Within r²SCAN, Zn2ScAsO6 in C2/c is found to have a n(Zn 3d) per atom summed over filled states of 9.9, an occupied Zn 3d band center relative to the valence band maximum of -4.16 eV, a n(Sc 3d) per atom summed over filled states of 1.2, an occupied Sc 3d band center relative to the valence band maximum of -2.81 eV, a n(As 4s) per atom summed over filled states of 0.6 and an occupied As 4s band center relative to the valence band maximum of -9.33 eV.
cubic Cr3B7O13Cl in F-43c, no. 219 was studied in r2SCAN+U, where its n(Cl 3p) per atom summed over filled states equals 5.7 and its occupied Cl 3p band center relative to the valence band maximum equals -2.92 eV.